Task: estimate the r2SCAN+rVV10 result for C6H9BBr3P (P21/c).
Answer: C 2p orbital occupancy per atom 3.2, H 1s orbital occupancy per atom 0.7, mean energy of the filled hydrogen 1s states measured from the valence band edge -5.48 eV, B 2p orbital occupancy per atom 2.3, P 3p orbital occupancy per atom 2.7 and Br 4p orbital occupancy per atom 5.3

Task: estimate the r2SCAN meta-GGA result for ScZrFeNi (P4mm).
Answer: Sc 3d orbital occupancy per atom 1.9, normalized first moment of the occupied Sc 3d projected density of states about EF -1.86 eV, Zr 4d orbital occupancy per atom 3.2, normalized first moment of the occupied Zr 4d projected density of states about EF -2.36 eV, Fe 3d orbital occupancy per atom 6.9 and normalized first moment of the occupied Fe 3d projected density of states about EF -1.51 eV

Q: What does r2SCAN meta-GGA give for Ti4WCo3 (P4/mmm, #123)?
A: The Ti 3d orbital occupancy per atom is 2.9, the normalized first moment of the occupied Ti 3d projected density of states about EF is -2.11 eV, the W 5d orbital occupancy per atom is 5.2, the normalized first moment of the occupied W 5d projected density of states about EF is -2.04 eV, the Co 3d orbital occupancy per atom is 7.8 and the normalized first moment of the occupied Co 3d projected density of states about EF is -2.51 eV.

Task: estimate the r2SCAN meta-GGA result for Sc6Sb3As2Se (C2/m, #12).
Answer: Sc 3d orbital occupancy per atom 1.8, normalized first moment of the occupied Sc 3d projected density of states about EF -2.75 eV, Sb 5s orbital occupancy per atom 1.6, normalized first moment of the occupied Sb 5s projected density of states about EF -9.66 eV, Sb 5p orbital occupancy per atom 4.0 and normalized first moment of the occupied Sb 5p projected density of states about EF -2.75 eV

Task: estimate the r2SCAN meta-GGA result for LaPt9In2 (R-3m).
Answer: La 5d orbital occupancy per atom 2.0, normalized first moment of the occupied La 5d projected density of states about EF -3.23 eV, La 4f orbital occupancy per atom 0.2, normalized first moment of the occupied La 4f projected density of states about EF -1.90 eV, Pt 5d orbital occupancy per atom 8.9 and normalized first moment of the occupied Pt 5d projected density of states about EF -3.19 eV

Task: estimate the r2SCAN+rVV10 result for C10H18Cl2N2O4Zn (C2/c, #15).
Answer: N 2p orbital occupancy per atom 3.6, mean energy of the filled nitrogen 2p states measured from the valence band edge -6.61 eV, H 1s orbital occupancy per atom 0.7, mean energy of the filled hydrogen 1s states measured from the valence band edge -4.99 eV, Zn 3d orbital occupancy per atom 10 and mean energy of the filled zinc 3d states measured from the valence band edge -4.35 eV

Task: estimate the r2SCAN meta-GGA result for LaPdZn4 (Pmma, #51).
Answer: Zn 3d orbital occupancy per atom 10 and normalized first moment of the occupied Zn 3d projected density of states about EF -7.37 eV

Q: What does r2SCAN meta-GGA give for CrPd6Sb (P4/mmm, #123)?
A: The Sb 5p orbital occupancy per atom is 3.0 and the normalized first moment of the occupied Sb 5p projected density of states about EF is -4.93 eV.

Task: estimate the r2SCAN meta-GGA result for Mg2MnNi2 (Immm, #71).
Answer: Mn 3d orbital occupancy per atom 5.7, normalized first moment of the occupied Mn 3d projected density of states about EF -2.96 eV, Ni 3d orbital occupancy per atom 9.0 and normalized first moment of the occupied Ni 3d projected density of states about EF -1.78 eV

Task: estimate the r2SCAN meta-GGA result for BaIn2Al (Cmcm).
Answer: Ba 5p orbital occupancy per atom 5.9, normalized first moment of the occupied Ba 5p projected density of states about EF -14.18 eV, In 5s orbital occupancy per atom 1.3, normalized first moment of the occupied In 5s projected density of states about EF -5.19 eV, In 5p orbital occupancy per atom 2.2 and normalized first moment of the occupied In 5p projected density of states about EF -2.69 eV

Q: What does r2SCAN meta-GGA give for BaRh2SnP (I4mm, #107)?
A: The Ba 5p orbital occupancy per atom is 6.0, the normalized first moment of the occupied Ba 5p projected density of states about EF is -14.34 eV, the Rh 4d orbital occupancy per atom is 8.4, the normalized first moment of the occupied Rh 4d projected density of states about EF is -3.21 eV, the Sn 5s orbital occupancy per atom is 1.6 and the normalized first moment of the occupied Sn 5s projected density of states about EF is -7.75 eV.

Q: What does r2SCAN+rVV10 give for Ag2InSiTe4 (Fmm2, #42)?
A: The Ag 4d orbital occupancy per atom is 9.9, the normalized first moment of the occupied Ag 4d projected density of states about EF is -4.55 eV, the In 5s orbital occupancy per atom is 1.4, the normalized first moment of the occupied In 5s projected density of states about EF is -5.21 eV, the In 5p orbital occupancy per atom is 1.6 and the Si 3p orbital occupancy per atom is 2.5.

Q: What does r2SCAN+rVV10 give for C14H18BrClN2 (P-1, #2)?
A: The Br 4p orbital occupancy per atom is 5.0, the mean energy of the filled bromine 4p states measured from the valence band edge is -2.86 eV, the Cl 3p orbital occupancy per atom is 5.7 and the mean energy of the filled chlorine 3p states measured from the valence band edge is -1.13 eV.

Task: estimate the r2SCAN meta-GGA result for CuRhSnS4 (Imma, #74).
Answer: Cu 3d orbital occupancy per atom 9.7, mean energy of the filled copper 3d states measured from the valence band edge -1.75 eV, Rh 4d orbital occupancy per atom 7.8, mean energy of the filled rhodium 4d states measured from the valence band edge -2.72 eV, Sn 5s orbital occupancy per atom 1.2 and mean energy of the filled tin 5s states measured from the valence band edge -8.09 eV

Q: What does r2SCAN meta-GGA give for AuZn (P2/m, #10)?
A: The Au 5d orbital occupancy per atom is 9.8, the normalized first moment of the occupied Au 5d projected density of states about EF is -5.15 eV, the Zn 3d orbital occupancy per atom is 10 and the normalized first moment of the occupied Zn 3d projected density of states about EF is -7.94 eV.

Task: estimate the r2SCAN+U result for MgCrSF5 (P-1, #2).
Answer: Cr 3d orbital occupancy per atom 4.0, mean energy of the filled chromium 3d states measured from the valence band edge -2.68 eV, S 3p orbital occupancy per atom 3.7, mean energy of the filled sulfur 3p states measured from the valence band edge -3.47 eV, F 2p orbital occupancy per atom 5.7 and mean energy of the filled fluorine 2p states measured from the valence band edge -4.22 eV

Task: estimate the r2SCAN meta-GGA result for Os4Al13 (C2/m, #12).
Answer: Os 5d orbital occupancy per atom 7.4, normalized first moment of the occupied Os 5d projected density of states about EF -2.93 eV, Al 3p orbital occupancy per atom 2.1 and normalized first moment of the occupied Al 3p projected density of states about EF -4.21 eV

Task: estimate the r2SCAN meta-GGA result for Ti2Co3Si2 (R3m, #160).
Answer: Ti 3d orbital occupancy per atom 2.9, normalized first moment of the occupied Ti 3d projected density of states about EF -2.54 eV, Co 3d orbital occupancy per atom 8.0, normalized first moment of the occupied Co 3d projected density of states about EF -2.31 eV, Si 3p orbital occupancy per atom 3.2 and normalized first moment of the occupied Si 3p projected density of states about EF -3.94 eV

Q: What does r2SCAN meta-GGA give for La2Au3ZnSi4 (P-4m2, #115)?
A: The La 5d orbital occupancy per atom is 2.3, the normalized first moment of the occupied La 5d projected density of states about EF is -3.02 eV, the La 4f orbital occupancy per atom is 0.2, the normalized first moment of the occupied La 4f projected density of states about EF is -1.99 eV, the Au 5d orbital occupancy per atom is 9.5 and the normalized first moment of the occupied Au 5d projected density of states about EF is -6.01 eV.

Task: estimate the r2SCAN meta-GGA result for GdCrS3 (Pnma, #62).
Answer: Gd 5d orbital occupancy per atom 1.8, Gd 4f orbital occupancy per atom 7.1, mean energy of the filled gadolinium 4f states measured from the valence band edge -5.44 eV, Cr 3d orbital occupancy per atom 4.7, mean energy of the filled chromium 3d states measured from the valence band edge -2.59 eV and S 3p orbital occupancy per atom 4.7

Q: What does r2SCAN+rVV10 give for BaSn2Sb2 (R-3m, #166)?
A: The Sb 5s orbital occupancy per atom is 1.7, the normalized first moment of the occupied Sb 5s projected density of states about EF is -9.69 eV, the Sb 5p orbital occupancy per atom is 3.9 and the normalized first moment of the occupied Sb 5p projected density of states about EF is -2.84 eV.

Task: estimate the r2SCAN meta-GGA result for CrFeAl2 (Fm-3m).
Answer: Cr 3d orbital occupancy per atom 5.2, normalized first moment of the occupied Cr 3d projected density of states about EF -2.21 eV, Fe 3d orbital occupancy per atom 7.1, normalized first moment of the occupied Fe 3d projected density of states about EF -1.33 eV, Al 3p orbital occupancy per atom 2.3 and normalized first moment of the occupied Al 3p projected density of states about EF -3.62 eV

Q: What does r2SCAN+rVV10 give for Rb3NdAc2S6 (C2/m)?
A: The Rb 4p orbital occupancy per atom is 6.0, the mean energy of the filled rubidium 4p states measured from the valence band edge is -9.72 eV, the Nd 5d orbital occupancy per atom is 1.7, the Ac 6d orbital occupancy per atom is 1.8, the Ac 5f orbital occupancy per atom is 0.5 and the mean energy of the filled actinium 5f states measured from the valence band edge is -1.89 eV.

Task: estimate the r2SCAN meta-GGA result for YBi2Cu2O4Se2 (I4/mmm, #139).
Answer: Y 4d orbital occupancy per atom 1.1, normalized first moment of the occupied Y 4d projected density of states about EF -4.26 eV, Bi 6s orbital occupancy per atom 1.7, normalized first moment of the occupied Bi 6s projected density of states about EF -9.58 eV, Bi 6p orbital occupancy per atom 1.5 and normalized first moment of the occupied Bi 6p projected density of states about EF -4.67 eV